When CsRb2CdH5 (I4/mcm) is calculated with r2SCAN shifted to the HSE06 gap, the refractive index for 589 nm light polarised normal to the c axis is 1.76 and the refractive index n_c at 589 nm is 1.78. When C7H4CoO2S (C2/c) is calculated with r2SCAN+rVV10, the hole density-of-states effective mass is 6.9 m_e, the effective valence band density of states (300 K) is 4.5e+20 cm^-3 and the splitting between the top valence band and the next same-spin band is 0.02 eV. We ran r²SCAN on La3Cu2Au (P-3m1) and found that its 5d orbital population per Au atom (occupied states) is 9.5 and its centre of gravity of the occupied Au 5d states with respect to the Fermi energy is -5.03 eV. When MgGaVO4 (P4_122) is calculated with r2SCAN+U, the slope of E_g versus pressure is -4.1 meV/GPa, the computed change in band gap per unit volumetric strain is 0.79 eV, the computed slope of the minimum direct gap vs. ln(V/V_0) is 0.54 eV, the d(log moment)/d(log volume) is 0.21 and the bulk modulus under hydrostatic loading is 193 GPa. When Sc2ZrNiAg2Al3 (Amm2) is calculated with r²SCAN, the density of states at the Fermi energy is 0.58 per eV per atom. We ran r²SCAN on Ag5ZnSn (P4/mmm) and found that its mean Bader effective charge Q_B of Ag is -0.11 e, its mean Bader effective charge Q_B of Zn is 0.27 e and its mean Bader effective charge Q_B of Sn is 0.27 e. When Ga2Te5 (digallium pentatelluride) (C2/m) is calculated with r2SCAN+rVV10, the C46 is -2.8 GPa. When CsZnSnBr5 (C2/c) is calculated with r2SCAN+rVV10, the 5p orbital population per Cs atom (occupied states) is 6.0, the normalized first moment of the occupied Cs 5p projected density of states about the VBM is -7.66 eV, the 3d orbital population per Zn atom (occupied states) is 10, the normalized first moment of the occupied Zn 3d projected density of states about the VBM is -6.61 eV, the 5s orbital population per Sn atom (occupied states) is 2.0 and the normalized first moment of the occupied Sn 5s projected density of states about the VBM is -5.20 eV. We ran r2SCAN shifted to the HSE06 gap on Na3Sc2InS6 (C2/m) and found that its refractive index n for 589 nm light polarised normal to (001) is 2.34, its n (E ∥ b, λ = 589 nm) is 2.56 and its refractive index for 589 nm light polarised parallel to the a-axis is 2.56. When Bi14MoO24 (P1) is calculated with r2SCAN shifted to the HSE06 gap, the energy at which direct absorption first reaches 1 per micrometre is 3.96 eV, the computed E_onset − E_g is 0.16 eV, the energy at which direct absorption first reaches 10 per micrometre is 4.18 eV, the direct optical absorption coefficient α at λ = 589 nm is 0.00 per μm and the ideal solar cell efficiency for a 0.5 μm thick absorber with direct absorption only is 0.1 %. We ran r²SCAN on Ba4MgSi2N6 (Fddd) and found that its mean Bader effective charge Q_B of Ba is 1.41 e, its mean Bader effective charge Q_B of Mg is 1.66 e, its mean Bader effective charge Q_B of Si is 3.07 e and its mean Bader effective charge Q_B of N is -2.24 e. We ran r2SCAN+rVV10 on C10H8Cl2HgN2S2 (C2/c) and found that its electron band mass is 6.50 m_e.